At the r2SCAN level, Ca2Ir2Be [C2/c, monoclinic] shows a net magnetic moment μ of 0.08 μ_B/atom.

According to r2SCAN, Th6InAl [Fm-3m] has a net magnetic moment μ of 0.00 μ_B/atom.

According to r²SCAN+D4, CuVSe3 [Pnma, orthorhombic] (remark: the magnetic order is undecided) has a net magnetic moment μ of 0.00 μ_B/atom.

At the r2SCAN level, LiGdAu2P2 [P-3m1] (remark: the magnetic order is undecided) shows a net magnetic moment μ of 1.17 μ_B/atom.

According to PBE, CrCoB2 [I-4m2] has a net magnetic moment μ of 0.00 μ_B/atom.

At the r²SCAN+rVV10 level, Bi2O3 [Pmn21] shows a net magnetic moment μ of 0.00 μ_B/atom.

At the r²SCAN+rVV10 level, Rb2SiAs2 [Ibam, orthorhombic] shows a net magnetic moment μ of 0.00 μ_B/atom.

According to r²SCAN+rVV10, Cu2Zn2Al4Te9 [P1, triclinic] has a net magnetic moment μ of 0.00 μ_B/atom.

According to r2SCAN, Ta2Co2NiSi [Ama2, orthorhombic] has a net magnetic moment μ of 0.14 μ_B/atom.

At the r2SCAN level, CoNiAl [P-3m1] shows a net magnetic moment μ of 0.00 μ_B/atom.

At the r2SCAN level, Lu2In3 [P4/m, tetragonal] shows a net magnetic moment μ of 0.00 μ_B/atom.

According to PBE, Mn3Co2NiP3 [Amm2, orthorhombic] has a net magnetic moment μ of 0.94 μ_B/atom.

At the PBE level, vacancy-ordered double perovskite Cs2PtI6 shows a net magnetic moment μ of 0.00 μ_B/atom.

At the r2SCAN level, Sr3WO6 [Fm-3m, cubic] shows a net magnetic moment μ of 0.00 μ_B/atom.

According to PBE, YNbO4 [I41/amd] has a net magnetic moment μ of 0.00 μ_B/atom.

According to r²SCAN+rVV10, CsMgAlCl6 [F-43m, cubic] has a net magnetic moment μ of 0.00 μ_B/atom.